Relaxed structures from a DFT study of one He atom in amorphous LaAlO3

They can include metastable forms, forms that only their symmetry keeps from distorting, and reference structures, such as a clean host or a free molecule. Many lattices were held, and may come from another functional. Learned potentials proposed many of the starting structures, and made any amorphous part.

A cell of the film with one added He (21 Al, 1 He, 21 La and 63 O atoms), relaxed in r2SCAN+rVV10:
106
Lattice="11.4109 -0.0648 0.4733 -0.0711 11.2932 -0.0575 0.4808 -0.0543 11.5943" pbc="T T T"
La 0.927 8.672 0.445
O 6.078 9.233 0.836
O 9.233 2.576 0.91
La 4.704 11.192 0.873
Al 1.309 2.406 1.091
La 8.27 9.491 1.084
O 4.932 2.616 1.29
La 8.151 4.629 1.385
Al 0.532 5.611 1.513
Al 9.791 1.067 1.576
O 2.434 1.194 1.771
O 1.269 4.035 1.819
O 1.606 6.922 2.045
La 3.579 4.717 2.224
O 0.533 10.121 2.251
O 4.907 6.69 2.405
O 11.345 1.501 2.484
O 8.85 0.074 2.704
Al 1.217 0.401 2.753
Al 5.719 2.455 2.825
O 10.079 8.104 2.796
O 10.441 5.28 2.873
O 7.169 3.356 3.049
O 7.836 6.305 3.257
O 5.414 0.807 3.404
Al 9.512 6.618 3.518
Al 2.167 7.436 3.641
Al 5.058 7.948 3.646
O 6.248 9.316 3.746
O 3.432 8.65 3.806
O 4.67 3.465 3.875
Al 11.026 9.105 3.9
O 2.668 5.897 4.262
Al 9.082 0.062 4.437
O 1.655 0.305 4.431
O 0.812 8.3 4.398
Al 5.994 10.909 4.447
La 10.898 3.399 4.602
La 6.392 4.903 4.749
O 1.782 3.246 4.912
O 9.84 9.883 4.911
O 9.944 1.405 5.104
La 3.62 1.834 5.213
O 5.525 7.22 5.195
O 7.568 -0.009 5.314
O 9.661 6.772 5.283
O 8.686 4.094 5.492
La 7.727 8.416 5.514
Al 2.275 4.842 5.575
O 4.88 10.864 5.844
La 2.597 9.795 5.884
O 0.701 5.307 6.166
Al 8.909 5.566 6.357
O 5.81 3.011 6.508
O 3.594 4.729 6.73
O 7.366 6.243 6.748
La 11.588 0.751 6.891
O 2.533 0.814 6.951
La 11.231 7.556 7.046
O 2.413 7.815 7.038
O 0.403 9.859 7.009
La 8.029 2.097 7.055
O 10.565 2.863 7.236
O 6.642 9.179 7.408
Al 5.509 10.549 7.495
La 4.946 7.078 7.608
Al 4.797 3.843 7.671
Al 11.209 4.36 7.85
O 9.836 5.475 7.821
O 9.18 8.322 8.083
O 4.212 9.678 8.325
O 6.441 0.51 8.368
O 5.554 5.068 8.66
Al 2.041 7.939 8.745
O 9.105 0.704 8.831
Al 7.652 8.732 8.821
O 0.496 4.065 8.906
O 0.494 7.128 8.919
O 3.966 2.995 8.971
O 7.946 3.194 9.212
O 11.716 0.818 9.288
La 2.528 1.173 9.274
La 7.912 5.538 9.333
O 3.377 7.124 9.535
O 6.591 7.54 9.538
La 10.574 10.049 9.607
Al 7.6 0.26 9.701
O 1.875 9.467 9.705
La 2.508 4.817 9.908
Al 3.642 9.721 10.013
O 8.058 9.901 10.049
La 10.249 2.401 10.162
O 4.097 0.067 10.555
La 5.842 3.081 10.674
Al 10.952 6.656 10.838
O 9.657 5.533 10.949
O 1.769 2.592 10.992
O 6.919 0.917 11.164
O 10.56 8.292 11.421
O 6.921 5.053 11.494
O 0.852 6.199 11.476
O 4.065 5.002 11.562
La 5.374 7.154 11.601
O 3.771 8.997 11.63
O 10.36 -0.106 11.808
He 11.363 4.023 11.978

A cell of the film with one added He (21 Al, 1 He, 21 La and 63 O atoms), relaxed in r2SCAN+rVV10:
106
Lattice="11.3335 0.2882 -0.0086 0.2871 11.6971 -0.0425 -0.0135 -0.0481 11.3917" pbc="T T T"
O 6.236 4.037 -0.017
O 0.765 9.909 -0.019
Al 6.633 5.748 0.051
Al 2.508 9.661 0.075
O 3.044 8.022 0.41
Al 10.677 9.236 0.419
La 11.2 1.083 0.634
O 5.168 1.342 0.636
Al 2.297 3.768 0.57
O 9.481 3.074 0.918
O 8.081 6.33 0.891
O 5.422 6.732 0.89
O 1.591 5.311 1.064
La 10.283 5.286 1.051
O 1.156 2.638 1.24
Al 5.389 3.002 1.154
O 3.193 10.839 1.16
O 3.771 3.565 1.48
Al 4.071 7.483 1.737
La 5.688 11.05 2.039
O 9.258 0.47 2.062
O 10.495 9.457 2.228
O 7.65 9.771 2.338
O 6.373 2.892 2.596
O 4.941 8.797 2.551
Al 9.141 10.618 2.64
La 7.136 7.592 2.712
Al 1.829 5.721 2.817
Al 2.461 10.748 2.759
O 0.894 0.234 2.891
O 3.371 6.553 3.027
La 2.516 2.069 3.139
La 8.796 2.609 3.081
O 0.445 6.729 3.135
O 9.546 4.89 3.211
Al 0.321 8.42 3.411
O 1.878 9.242 3.41
He 6.967 5.069 3.454
O 3.797 11.315 3.752
O 2.112 4.339 3.912
O 6.545 0.454 3.977
Al 6.04 2.124 4.146
O 9.015 10.64 4.443
O 4.41 2.413 4.604
O 5.861 7.074 4.639
O 8.906 7.47 4.566
Al 9.654 5.778 4.702
La 4.411 5.026 4.832
La 4.069 8.852 4.827
O 11.041 9.114 5.075
O 9.804 1.899 5.164
O 7.212 2.885 5.16
La 0.342 11.53 5.162
O 1.693 1.518 5.318
Al 9.275 9.068 5.259
Al 7.401 11.09 5.269
O 11.138 5.662 5.611
O 5.762 10.4 5.708
O 8.579 5.113 5.953
O 3.097 7.041 6.091
La 3.726 0.555 6.212
Al 8.388 2.125 6.193
La 1.315 3.641 6.159
O 7.909 9.441 6.34
O 2.448 10.526 6.476
O 7.487 0.597 6.635
La 7.312 6.862 6.571
O 3.374 4.106 6.666
La 0.737 7.228 6.71
O 5.399 5.625 7.049
Al 4.219 6.892 7.427
Al 6.351 9.76 7.403
O 11.08 11.858 7.417
O 5.208 8.369 7.479
O 9.508 7.138 7.746
O 8.998 2.541 7.809
La 10.035 4.832 7.862
O 5.683 11.315 8.108
Al 6.738 0.791 8.247
O 0.422 2.487 8.225
O 0.881 5.403 8.167
Al 10.418 1.596 8.347
O 3.28 1.796 8.341
La 4.566 3.994 8.628
La 1.407 10.432 8.609
O 6.185 2.383 8.679
O 0.981 8.222 8.743
O 7.247 9.236 8.973
O 3.709 6.535 9.056
Al 1.825 2.218 9.27
O 7.56 0.322 9.715
O 6.689 6.418 9.836
La 8.867 7.444 9.894
O 3.353 9.9 9.944
O 10.126 1.416 10.036
O 9.411 4.945 10.067
La 1.575 6.437 10.123
La 5.155 8.238 10.105
La 4.168 0.317 10.207
O 1.684 0.736 10.2
O 2.418 3.642 10.206
Al 7.688 10.403 10.295
La 8.204 2.708 10.366
O 9.151 9.694 11.025
O 6.122 10.251 11.156
O 10.829 7.502 11.336

A cell of the film with one added He (21 Al, 1 He, 21 La and 63 O atoms), relaxed in r2SCAN+rVV10:
106
Lattice="11.3335 0.2882 -0.0086 0.2871 11.6971 -0.0425 -0.0135 -0.0481 11.3917" pbc="T T T"
O 6.24 4.045 -0.016
Al 6.635 5.756 0.035
O 0.78 9.914 -0.018
Al 2.526 9.683 0.074
O 3.062 8.041 0.404
Al 10.691 9.238 0.416
La 11.182 1.08 0.65
Al 2.274 3.762 0.559
O 5.278 1.352 0.685
O 9.444 3.066 0.932
O 8.093 6.332 0.86
O 5.427 6.732 0.881
La 10.285 5.271 1.038
O 1.597 5.317 1.052
O 1.111 2.66 1.245
Al 5.4 3.033 1.182
O 3.213 10.851 1.171
O 3.75 3.521 1.45
Al 4.081 7.482 1.733
O 9.234 0.478 2.068
La 5.705 11.027 2.054
O 10.505 9.466 2.224
O 7.658 9.74 2.366
O 4.955 8.778 2.568
Al 9.141 10.615 2.638
O 6.324 3.066 2.68
La 7.164 7.534 2.71
Al 1.83 5.72 2.808
Al 2.465 10.741 2.764
O 0.892 0.221 2.89
O 3.375 6.546 3.016
La 2.5 2.061 3.133
La 8.748 2.637 3.092
O 0.443 6.726 3.125
O 9.484 4.92 3.197
Al 0.325 8.417 3.405
O 1.889 9.228 3.405
O 3.799 11.299 3.763
O 2.108 4.331 3.895
O 6.572 0.505 3.957
Al 6.018 2.158 4.173
O 9.019 10.65 4.444
O 4.375 2.383 4.609
O 5.893 6.986 4.607
O 8.915 7.469 4.572
Al 9.658 5.779 4.7
La 4.434 5.008 4.807
La 4.071 8.845 4.819
O 11.041 9.118 5.066
O 9.772 1.91 5.158
O 7.16 2.903 5.231
La 0.317 11.535 5.16
O 1.67 1.512 5.312
Al 9.274 9.071 5.253
Al 7.404 11.11 5.25
O 11.152 5.664 5.596
O 5.773 10.409 5.684
O 8.605 5.099 5.957
La 1.32 3.642 6.149
O 3.097 7.042 6.08
La 3.711 0.544 6.215
Al 8.372 2.131 6.207
O 7.91 9.43 6.334
O 2.441 10.515 6.467
O 7.481 0.592 6.636
La 7.319 6.839 6.561
O 3.381 4.083 6.652
La 0.737 7.236 6.708
O 5.388 5.618 7.035
Al 4.22 6.889 7.414
O 5.219 8.362 7.445
Al 6.363 9.752 7.387
O 11.078 11.855 7.42
O 8.983 2.533 7.825
O 9.516 7.12 7.751
La 10.06 4.824 7.873
O 5.675 11.289 8.11
Al 6.726 0.768 8.247
O 0.413 2.478 8.226
He 7.373 4.513 8.232
O 0.9 5.41 8.16
O 3.258 1.777 8.34
Al 10.407 1.589 8.354
La 4.534 3.982 8.612
La 1.427 10.446 8.611
O 6.115 2.323 8.728
O 0.996 8.237 8.741
O 3.714 6.542 9.046
O 7.254 9.231 8.97
Al 1.812 2.207 9.276
O 7.577 0.308 9.7
O 6.691 6.442 9.832
La 8.874 7.443 9.897
O 3.375 9.936 9.947
O 10.125 1.414 10.045
O 9.436 4.934 10.078
La 1.585 6.451 10.123
La 5.16 8.251 10.092
La 4.206 0.354 10.232
O 1.696 0.744 10.236
O 2.404 3.641 10.196
Al 7.699 10.396 10.292
La 8.188 2.683 10.379
O 9.163 9.695 11.027
O 6.136 10.259 11.16
O 10.841 7.503 11.335

A cell of the film with one added He (21 Al, 1 He, 21 La and 63 O atoms), relaxed in r2SCAN+rVV10:
106
Lattice="11.3335 0.2882 -0.0086 0.2871 11.6971 -0.0425 -0.0135 -0.0481 11.3917" pbc="T T T"
Al 6.648 5.757 0.018
O 0.794 9.911 -0.028
Al 2.537 9.659 0.057
O 3.078 8.018 0.379
Al 10.703 9.241 0.408
La 11.159 1.119 0.638
O 5.354 1.361 0.617
Al 2.253 3.801 0.571
He 2.898 1.3 0.798
O 8.105 6.33 0.844
O 9.41 3.068 0.918
O 5.449 6.745 0.861
La 10.306 5.249 1.033
O 1.628 5.373 1.059
Al 5.393 3.032 1.157
O 3.259 10.761 1.18
O 1.016 2.772 1.264
O 3.735 3.502 1.442
Al 4.103 7.49 1.717
La 5.715 11.029 2.03
O 9.249 0.483 2.062
O 10.515 9.475 2.216
O 7.668 9.742 2.339
O 4.984 8.777 2.561
Al 9.147 10.619 2.624
O 6.302 3.075 2.664
La 7.183 7.532 2.703
Al 1.85 5.76 2.82
Al 2.483 10.754 2.756
O 0.92 0.25 2.851
O 3.402 6.574 3.019
La 8.726 2.644 3.076
La 2.452 2.12 3.169
O 9.478 4.929 3.192
O 0.46 6.751 3.15
Al 0.332 8.442 3.411
O 1.89 9.257 3.423
O 3.81 11.325 3.753
O 6.574 0.517 3.933
O 2.127 4.377 3.916
Al 6.002 2.164 4.153
O 9.014 10.653 4.426
O 4.361 2.389 4.598
O 5.912 6.991 4.608
O 8.924 7.472 4.578
Al 9.656 5.775 4.702
La 4.467 5.015 4.81
La 4.083 8.841 4.802
O 9.756 1.923 5.132
O 11.041 9.143 5.069
O 7.14 2.922 5.207
Al 9.275 9.081 5.248
Al 7.406 11.126 5.229
La 0.31 11.556 5.151
O 1.654 1.537 5.326
O 11.149 5.66 5.599
O 5.78 10.417 5.666
O 8.602 5.094 5.965
O 3.107 7.04 6.071
La 3.71 0.549 6.202
Al 8.364 2.167 6.187
La 1.352 3.681 6.188
O 7.916 9.444 6.329
O 2.442 10.537 6.466
O 7.491 0.612 6.605
La 7.333 6.852 6.576
O 3.423 4.093 6.662
La 0.736 7.244 6.696
O 5.415 5.629 7.044
Al 4.23 6.894 7.405
O 5.223 8.373 7.433
Al 6.371 9.759 7.37
O 11.077 11.872 7.404
O 9.535 7.131 7.749
O 8.988 2.549 7.807
La 10.055 4.828 7.87
O 0.912 5.411 8.145
O 5.693 11.307 8.085
Al 6.749 0.784 8.214
O 0.422 2.489 8.223
Al 10.41 1.604 8.342
O 3.285 1.794 8.354
La 4.576 4.004 8.628
La 1.419 10.454 8.607
O 6.17 2.358 8.683
O 1.002 8.237 8.728
O 3.724 6.546 9.037
O 7.26 9.229 8.953
Al 1.823 2.212 9.274
O 7.58 0.308 9.672
O 6.704 6.415 9.798
La 8.886 7.44 9.897
O 3.385 9.931 9.929
O 10.113 1.429 10.031
O 9.438 4.937 10.07
La 1.591 6.457 10.113
La 5.172 8.244 10.078
La 4.241 0.334 10.189
O 1.674 0.734 10.202
O 2.391 3.645 10.21
Al 7.713 10.397 10.269
La 8.164 2.691 10.356
O 9.176 9.7 11.011
O 6.147 10.257 11.134
O 10.847 7.503 11.331
O 6.206 4.009 11.353

A cell of the film with one added He (21 Al, 1 He, 21 La and 63 O atoms), relaxed in r2SCAN+rVV10:
106
Lattice="11.9052 0.3517 0.0342 0.347 11.219 -0.4251 0.0254 -0.4114 11.3609" pbc="T T T"
O 6.972 8.975 -0.082
O 9.179 7.18 0.042
O 12.048 8.437 -0.002
Al 7.474 3.2 0.105
La 6.22 6.366 0.098
O 2.928 9.749 0.131
O 1.774 1.264 0.337
La 2.361 7.334 0.386
La 1.055 3.59 0.57
Al 3.446 1.391 0.796
O 3.86 3.142 0.79
O 11.232 5.341 0.8
Al 8.432 8.56 0.821
O 7.649 4.69 0.993
O 9.287 10.05 1.133
La 5.145 9.773 1.421
O 7.231 2.272 1.575
O 4.453 7.526 1.697
O 10.353 1.062 1.806
O 2.428 5.173 1.921
La 9.51 5.98 2.018
O 7.642 7.643 2.166
La 11.67 9.858 2.199
O 3.919 0.74 2.303
Al 3.85 4.19 2.297
O 5.484 4.824 2.427
Al 6.928 3.772 2.594
O 0.36 2.926 2.79
O 1.882 8.138 2.775
O 10.919 7.699 3.021
O 6.365 11.115 3.041
Al 11.13 1.977 3.051
La 8.185 0.575 3.154
Al 3.534 7.779 3.242
Al 4.91 1.443 3.649
O 3.747 3.022 3.635
O 8.079 4.725 3.628
La 0.937 6.022 3.687
O 0.145 0.397 3.909
O 4.742 8.888 3.873
O 10.09 10.416 3.904
O 6.388 2.579 3.966
La 6.224 6.763 4.002
O 9.729 2.407 4.107
O 3.529 6.389 4.299
He 2.637 10.352 4.38
La 1.77 1.915 4.638
Al 9.239 3.973 4.758
La 9.77 8.416 4.971
O 10.539 5.095 5.104
O 7.476 8.291 5.124
O 4.271 0.875 5.226
O 1.452 4.357 5.225
La 6.043 10.119 5.402
Al 6.899 2.57 5.662
O 0.406 7.466 5.702
La 3.803 4.676 5.914
O 7.419 0.926 6.047
O 8.199 3.651 6.135
La 10.371 0.747 6.162
Al 11.858 4.493 6.192
O 5.844 6.046 6.287
O 11.833 2.773 6.456
O 5.562 2.933 6.737
Al 4.354 1.667 6.801
O 2.79 2.393 6.832
La 1.953 9.149 6.815
O 9.729 10.008 6.768
O 0.66 -0.157 6.921
O 4.261 9.365 7.074
Al 11.753 7.152 7.251
O 9.972 7.356 7.378
La 8.054 5.723 7.544
O 11.938 5.475 7.625
O 3.181 5.74 7.815
O 4.972 0.534 7.984
Al 9.292 8.892 8.027
La 5.004 7.251 8.212
O 9.695 1.578 8.274
O 7.595 8.499 8.276
La 1.212 1.652 8.366
La 7.336 1.377 8.497
O 0.616 7.822 8.46
Al 4.44 10.614 8.642
O 2.658 10.663 8.825
O 9.385 4.511 8.974
O 6.661 6.02 9.243
Al 9.982 2.931 9.352
Al 2.971 4.965 9.383
O 3.293 3.227 9.459
O 5.268 9.363 9.537
O 10.095 9.11 9.561
O 7.803 10.925 9.614
Al 6.997 9.368 9.695
O 11.636 3.035 9.906
Al 11.797 8.929 9.9
La 11.047 5.88 10.085
O 0.355 10.213 10.23
O 6.198 2.887 10.282
O 1.511 5.15 10.344
O 4.102 6.008 10.322
Al 4.516 2.492 10.437
Al 2.059 10.484 10.514
O 4.304 0.716 10.596
O 8.865 2.263 10.571
La 9.614 0.051 11.102

A cell of the film with one added He (21 Al, 1 He, 21 La and 63 O atoms), relaxed in r2SCAN+rVV10:
106
Lattice="11.9052 0.3517 0.0342 0.347 11.219 -0.4251 0.0254 -0.4114 11.3609" pbc="T T T"
O 6.955 8.952 -0.096
O 9.185 7.193 0.049
O 12.056 8.439 -0.014
Al 7.497 3.224 0.11
La 6.21 6.379 0.101
O 2.933 9.748 0.134
O 1.773 1.261 0.331
La 2.357 7.33 0.398
La 1.05 3.587 0.575
He 6.22 0.336 0.755
Al 3.444 1.391 0.786
O 3.864 3.142 0.788
O 11.227 5.34 0.805
Al 8.416 8.565 0.82
O 7.643 4.721 0.988
O 9.255 10.064 1.129
La 5.129 9.76 1.458
O 7.291 2.31 1.594
O 4.434 7.519 1.738
O 10.359 1.05 1.811
O 2.426 5.169 1.93
La 9.504 5.992 2.019
O 7.617 7.651 2.162
La 11.669 9.857 2.204
O 3.936 0.746 2.29
Al 3.848 4.182 2.298
O 5.48 4.825 2.439
Al 6.933 3.786 2.606
O 0.366 2.917 2.793
O 1.851 8.144 2.78
O 10.904 7.7 3.023
Al 11.138 1.968 3.053
O 6.361 11.12 3.062
La 8.185 0.581 3.166
Al 3.496 7.798 3.268
O 3.741 3.018 3.637
O 8.084 4.733 3.636
Al 4.902 1.447 3.655
La 0.921 6.008 3.693
O 0.155 0.383 3.907
O 4.679 8.933 3.892
O 10.089 10.418 3.907
O 6.382 2.584 3.968
La 6.199 6.773 4.003
O 9.74 2.405 4.116
O 3.497 6.414 4.33
La 1.772 1.893 4.656
Al 9.246 3.973 4.761
La 9.758 8.415 4.973
O 10.547 5.093 5.109
O 7.459 8.304 5.106
O 4.246 0.878 5.229
O 1.452 4.349 5.23
La 6.032 10.133 5.406
Al 6.898 2.578 5.663
O 0.404 7.462 5.689
La 3.793 4.678 5.918
O 7.419 0.934 6.047
O 8.201 3.655 6.137
La 10.385 0.742 6.163
Al 11.861 4.49 6.204
O 5.841 6.05 6.28
O 11.832 2.771 6.472
O 5.559 2.938 6.733
Al 4.352 1.673 6.803
O 2.79 2.402 6.844
La 1.976 9.143 6.766
O 9.729 10.008 6.767
O 0.71 -0.148 6.867
O 4.271 9.362 7.068
Al 11.76 7.157 7.246
O 9.98 7.358 7.373
O 11.945 5.482 7.631
La 8.054 5.727 7.552
O 3.178 5.746 7.818
O 4.976 0.536 7.977
Al 9.297 8.892 8.029
La 5.001 7.25 8.21
O 9.712 1.571 8.275
O 7.607 8.45 8.273
La 1.222 1.641 8.372
O 0.633 7.838 8.438
La 7.349 1.374 8.493
Al 4.441 10.617 8.634
O 2.658 10.651 8.816
O 9.393 4.51 8.976
O 6.648 5.997 9.244
Al 9.995 2.929 9.35
Al 2.968 4.974 9.387
O 3.304 3.24 9.458
O 5.279 9.369 9.519
O 10.109 9.101 9.558
O 7.841 10.882 9.55
Al 7.006 9.34 9.677
O 11.646 3.031 9.908
Al 11.814 8.931 9.886
La 11.048 5.886 10.089
O 0.36 10.217 10.225
O 6.21 2.868 10.296
O 4.093 6.024 10.327
Al 4.52 2.497 10.434
O 1.51 5.15 10.351
Al 2.066 10.478 10.508
O 4.29 0.725 10.577
O 8.876 2.261 10.57
La 9.623 0.044 11.101

A cell of the film with one added He (21 Al, 1 He, 21 La and 63 O atoms), relaxed in r2SCAN+rVV10:
106
Lattice="11.9052 0.3517 0.0342 0.347 11.219 -0.4251 0.0254 -0.4114 11.3609" pbc="T T T"
O 6.953 8.961 -0.084
O 9.178 7.185 0.04
O 12.059 8.463 -0.024
Al 7.462 3.195 0.092
La 6.211 6.37 0.096
O 2.918 9.759 0.129
O 1.771 1.273 0.321
La 2.355 7.333 0.386
La 1.069 3.605 0.583
Al 3.438 1.389 0.797
O 3.867 3.138 0.792
Al 8.413 8.557 0.82
O 11.341 5.475 0.885
O 7.63 4.691 0.972
O 9.253 10.049 1.14
La 5.125 9.78 1.425
He 9.858 3.434 1.47
O 7.255 2.27 1.571
O 4.439 7.539 1.72
O 10.399 0.981 1.836
O 2.444 5.173 1.927
La 9.503 6 2.016
O 7.624 7.635 2.161
La 11.668 9.847 2.212
O 3.908 0.746 2.309
Al 3.858 4.183 2.3
O 5.488 4.824 2.437
Al 6.932 3.77 2.588
O 0.389 2.873 2.787
O 1.849 8.13 2.771
O 10.884 7.707 3.037
O 6.354 11.119 3.046
Al 11.166 1.923 3.071
La 8.18 0.566 3.172
Al 3.501 7.8 3.254
O 3.753 3.023 3.643
O 8.101 4.704 3.61
Al 4.904 1.446 3.654
La 0.909 6.005 3.666
O 0.177 0.355 3.945
O 4.676 8.937 3.886
O 10.083 10.422 3.918
O 6.389 2.577 3.962
La 6.198 6.772 3.998
O 9.757 2.386 4.108
O 3.519 6.412 4.313
La 1.788 1.89 4.66
Al 9.257 3.957 4.746
La 9.75 8.425 4.982
O 10.554 5.084 5.09
O 7.451 8.309 5.101
O 4.253 0.883 5.234
O 1.456 4.356 5.217
La 6.021 10.129 5.402
Al 6.9 2.576 5.66
O 0.397 7.467 5.685
La 3.798 4.679 5.903
O 7.417 0.93 6.04
O 8.21 3.649 6.124
La 10.388 0.745 6.168
Al 11.867 4.493 6.191
O 5.851 6.046 6.274
O 11.842 2.775 6.467
O 5.563 2.938 6.732
Al 4.355 1.675 6.813
La 1.97 9.149 6.769
O 9.706 10.025 6.783
O 0.696 -0.145 6.896
O 2.789 2.397 6.855
O 4.268 9.363 7.074
Al 11.752 7.159 7.239
O 9.97 7.364 7.373
O 11.934 5.483 7.621
La 8.062 5.714 7.551
O 3.192 5.733 7.812
O 4.977 0.536 7.988
Al 9.286 8.894 8.034
La 5.009 7.247 8.204
O 9.722 1.593 8.273
O 7.592 8.483 8.282
La 1.204 1.655 8.381
O 0.623 7.839 8.434
La 7.356 1.351 8.488
Al 4.439 10.611 8.639
O 2.659 10.667 8.813
O 9.388 4.523 8.999
O 6.657 6.005 9.239
Al 9.982 2.939 9.365
Al 2.981 4.964 9.382
O 3.29 3.224 9.469
O 5.262 9.357 9.532
O 10.099 9.109 9.562
O 7.808 10.906 9.613
Al 6.99 9.357 9.696
O 11.626 3.068 9.947
Al 11.809 8.947 9.874
La 11.067 5.894 10.103
O 0.352 10.238 10.193
O 6.197 2.863 10.263
O 1.521 5.158 10.332
O 4.102 6.014 10.324
Al 4.515 2.477 10.434
Al 2.056 10.491 10.5
O 4.303 0.705 10.602
O 8.859 2.248 10.566
La 9.608 0.033 11.126

A cell of the film with one added He (21 Al, 1 He, 21 La and 63 O atoms), relaxed in r2SCAN+rVV10:
106
Lattice="11.9052 0.3517 0.0342 0.347 11.219 -0.4251 0.0254 -0.4114 11.3609" pbc="T T T"
O 6.953 8.996 -0.117
O 9.161 7.2 0.006
O 12.026 8.454 -0.033
Al 7.454 3.222 0.069
La 6.201 6.387 0.062
O 2.906 9.769 0.103
O 1.756 1.283 0.305
La 2.342 7.352 0.351
La 1.036 3.609 0.533
Al 3.428 1.413 0.76
O 3.842 3.164 0.755
O 11.214 5.359 0.766
Al 8.414 8.58 0.784
O 7.631 4.711 0.957
O 9.269 10.07 1.097
La 5.126 9.793 1.386
O 7.214 2.292 1.538
O 4.434 7.546 1.661
O 10.336 1.081 1.771
O 2.409 5.192 1.885
La 9.492 6.001 1.982
O 7.624 7.662 2.129
La 11.651 9.877 2.164
O 3.903 0.761 2.267
Al 3.832 4.21 2.262
O 5.466 4.844 2.391
Al 6.91 3.793 2.558
O 1.862 8.153 2.738
O 0.345 2.942 2.753
Al 11.113 1.995 3.017
O 10.901 7.718 2.987
O 6.348 11.135 3.007
La 8.167 0.594 3.118
Al 3.515 7.799 3.205
Al 4.893 1.462 3.614
O 3.731 3.043 3.6
O 8.061 4.746 3.591
La 0.918 6.041 3.652
O 4.721 8.91 3.837
O 0.126 0.417 3.876
O 6.37 2.599 3.93
O 10.071 10.435 3.868
La 6.205 6.783 3.965
O 9.711 2.427 4.071
O 3.512 6.407 4.261
He 2.562 10.324 4.325
La 1.755 1.933 4.6
Al 9.221 3.993 4.72
La 9.751 8.435 4.937
O 10.523 5.112 5.065
O 7.456 8.312 5.086
O 4.25 0.893 5.19
O 1.436 4.374 5.189
La 6.022 10.139 5.368
Al 6.881 2.59 5.626
O 0.386 7.483 5.671
La 3.785 4.696 5.878
O 7.401 0.946 6.011
La 10.351 0.766 6.127
O 8.18 3.672 6.097
Al 11.84 4.507 6.154
O 5.825 6.069 6.251
O 11.818 2.787 6.417
O 5.544 2.952 6.7
O 9.709 10.027 6.733
Al 4.335 1.686 6.765
O 2.771 2.41 6.796
La 1.93 9.163 6.792
O 0.631 -0.147 6.902
O 4.239 9.386 7.041
Al 11.73 7.166 7.218
O 9.949 7.375 7.344
La 8.033 5.743 7.508
O 11.915 5.489 7.588
O 3.162 5.761 7.778
O 4.952 0.554 7.949
Al 9.271 8.912 7.992
O 9.673 1.598 8.237
La 4.984 7.273 8.177
O 7.572 8.526 8.239
La 1.193 1.669 8.331
O 0.589 7.831 8.432
La 7.315 1.397 8.462
Al 4.421 10.635 8.609
O 2.639 10.681 8.796
O 9.365 4.531 8.937
O 6.643 6.044 9.208
Al 9.962 2.951 9.315
Al 2.952 4.985 9.347
O 3.274 3.247 9.422
O 10.072 9.132 9.527
O 5.246 9.383 9.504
O 7.78 10.949 9.584
Al 6.977 9.391 9.662
O 11.616 3.054 9.87
Al 11.773 8.945 9.87
La 11.027 5.896 10.05
O 6.179 2.911 10.246
O 12.241 10.58 10.235
O 1.492 5.168 10.307
O 4.083 6.028 10.285
Al 4.497 2.514 10.401
O 8.845 2.284 10.534
Al 2.039 10.502 10.483
O 4.287 0.738 10.56
La 9.594 0.073 11.068

A cell of the film with one added He (21 Al, 1 He, 21 La and 63 O atoms), relaxed in r2SCAN+rVV10:
106
Lattice="11.9052 0.3517 0.0342 0.347 11.219 -0.4251 0.0254 -0.4114 11.3609" pbc="T T T"
O 6.955 8.936 -0.073
O 12.055 8.449 0.002
Al 7.529 3.172 0.095
La 6.225 6.344 0.111
O 9.181 7.157 0.054
O 2.919 9.766 0.149
O 1.804 1.292 0.293
He 11.302 2.18 0.288
La 2.367 7.356 0.395
La 1.116 3.63 0.562
Al 3.471 1.4 0.77
O 3.906 3.149 0.779
O 11.268 5.338 0.81
Al 8.408 8.516 0.84
O 7.666 4.662 0.988
O 9.234 10.006 1.183
La 5.134 9.772 1.434
O 7.293 2.242 1.571
O 4.446 7.529 1.733
O 10.321 0.924 1.937
O 2.451 5.165 1.931
La 9.523 5.952 2.021
O 7.615 7.585 2.167
La 11.661 9.835 2.236
O 3.933 0.753 2.28
Al 3.876 4.181 2.298
O 5.51 4.813 2.43
Al 6.954 3.749 2.583
O 0.363 2.864 2.759
O 1.859 8.13 2.787
O 10.896 7.671 3.047
Al 11.14 1.924 3.091
O 6.344 11.1 3.05
La 8.179 0.549 3.23
Al 3.51 7.793 3.265
Al 4.905 1.438 3.647
O 3.758 3.019 3.635
O 8.102 4.693 3.625
La 0.93 6.015 3.698
O 4.681 8.927 3.901
O 0.177 0.363 3.956
O 6.395 2.563 3.955
La 6.205 6.752 4.004
O 10.099 10.389 3.952
O 9.755 2.384 4.153
O 3.519 6.401 4.32
La 1.786 1.899 4.649
Al 9.255 3.958 4.772
La 9.752 8.397 4.999
O 10.55 5.085 5.115
O 7.455 8.297 5.106
O 4.247 0.873 5.223
O 1.458 4.353 5.224
La 6.019 10.116 5.407
Al 6.9 2.574 5.656
O 0.405 7.472 5.701
La 3.801 4.678 5.927
O 7.414 0.923 6.026
O 8.197 3.652 6.14
La 10.419 0.724 6.177
Al 11.871 4.49 6.205
O 5.847 6.041 6.289
O 11.859 2.77 6.464
O 5.563 2.935 6.723
Al 4.363 1.667 6.799
O 2.806 2.407 6.843
La 1.988 9.141 6.79
O 9.688 10.023 6.801
O 0.718 -0.155 6.902
O 4.283 9.358 7.086
Al 11.759 7.168 7.257
O 9.976 7.362 7.393
O 11.947 5.491 7.625
La 8.053 5.709 7.56
O 3.187 5.758 7.822
O 4.982 0.528 7.974
Al 9.284 8.888 8.053
O 9.712 1.607 8.245
La 5.019 7.252 8.225
O 7.591 8.473 8.3
La 1.242 1.661 8.374
La 7.382 1.331 8.476
O 0.622 7.851 8.456
Al 4.449 10.615 8.647
O 2.664 10.646 8.828
O 9.36 4.511 8.999
Al 10.01 2.941 9.339
O 6.655 5.994 9.254
Al 2.992 4.986 9.393
O 3.337 3.253 9.465
O 10.094 9.103 9.584
O 5.262 9.363 9.553
O 7.802 10.897 9.63
Al 6.988 9.345 9.714
O 11.681 3.169 9.804
Al 11.805 8.944 9.905
La 11.063 5.865 10.081
O 6.257 2.85 10.265
O 4.112 6.036 10.333
O 12.245 10.587 10.29
Al 4.564 2.495 10.421
O 1.536 5.173 10.354
Al 2.055 10.491 10.513
O 4.327 0.724 10.572
O 8.946 2.229 10.592
La 9.553 -0.021 11.197
